When the vapor-phase abstraction reaction of B(CH3)3 with oxygen atoms producing B(CH2)(CH3)2 and OH is calculated with ωB97M-V//ωB97X-D3(BJ), the 298 K reaction enthalpy is -29.1 kJ/mol, the Gibbs free energy of the products relative to the reactants at 100 °C and 1 bar is -40.9 kJ/mol, the Gibbs free energy of the products relative to the reactants at 200 °C and 1 bar is -44.7 kJ/mol, the Gibbs free energy of the products relative to the reactants at 300 °C and 1 bar is -48.7 kJ/mol and the Gibbs free energy of the products relative to the reactants at 400 °C and 1 bar is -52.8 kJ/mol.

When the gas-phase protolysis WCl5I + HI → WCl4I2 + HCl is calculated with ωB97M-V//ωB97X-D3(BJ) (remark: this method missed its lab check on transition metals' reaction enthalpies), the 298 K reaction enthalpy is 11.9 kJ/mol, the Gibbs free energy of the products relative to the reactants at 100 °C and 1 bar is 14.1 kJ/mol, the Gibbs free energy of the products relative to the reactants at 200 °C and 1 bar is 14.9 kJ/mol, the Gibbs free energy of the products relative to the reactants at 300 °C and 1 bar is 15.8 kJ/mol and the Gibbs free energy of the products relative to the reactants at 400 °C and 1 bar is 16.6 kJ/mol.

We ran PW6B95-D3(BJ)//ωB97X-D3(BJ) on Rh(hfac)(CO)2(g) + HI(g) → RhI(CO)2(g) + Hhfac(g) (Hhfac: hexafluoroacetylacetone (enol), hfac: hexafluoroacetylacetonate) (remark: the same calculation in ωB97M-V missed its lab check on transition metals' reaction enthalpies) and found that its 298 K reaction enthalpy is 50.2 kJ/mol.

When the gas-phase abstraction GeH4 + NH2 → GeH3 + NH3 is calculated with ωB97M-V//ωB97X-D3(BJ), the 298 K reaction enthalpy is -92.4 kJ/mol, the Gibbs free energy of the products relative to the reactants at 100 °C and 1 bar is -96.2 kJ/mol, the Gibbs free energy of the products relative to the reactants at 200 °C and 1 bar is -97.2 kJ/mol, the Gibbs free energy of the products relative to the reactants at 300 °C and 1 bar is -98.0 kJ/mol and the Gibbs free energy of the products relative to the reactants at 400 °C and 1 bar is -98.8 kJ/mol.